polar orthorhombic (Pca21) ZrO2, (111) film at -3% biaxial strain, uniform polarization reversal through the tetragonal structure
functional: PBEsol
remark: the same calculation in r2SCAN+rVV10 missed its lab check; the tetragonal structure is distorted; real films switch at far lower fields
Ec,int from the path's maximum slope, forward direction: 10.7 MV/cm
theoretical intrinsic coercivity from the steepest slope of the polarization-reversal path, backward: 10.7 MV/cm

Mo(111) with adsorbed CH2CCHCCH
functional: rev-vdW-DF2
ΔZPE of adsorption: -0.02 eV
sum of net atomic Bader charges over the adsorbate: -2.23 e
work function change upon adsorption at one adsorbate per 1.2 nm²: -0.21 eV
highest harmonic wavenumber of the adsorbate: 3018 cm-1

cubic CoSi (cobalt silicide) (space group P2_13), interstitial O diffusion, in 1 bar H2O + 1 bar H2, dilute limit assumed, compound phases excluded
functional: PBEsol + harmonic transition-state theory on rescaled r2SCAN geometries and vibrations
remark: not checked against measurements
base-10 logarithm of the permeability in atoms per meter per second at 100 °C: -41.7
base-10 logarithm of the permeability in atoms per meter per second at 400 °C: -14.2
base-10 logarithm of the permeability in atoms per meter per second at 800 °C: -1.2

gas-phase reaction Si(CH2tBu)Cl3 → SiCl3 + CH2tBu
functional: ωB97M(2)//PBE0-D3(BJ)
BDE at 298 K: 385.8 kJ/mol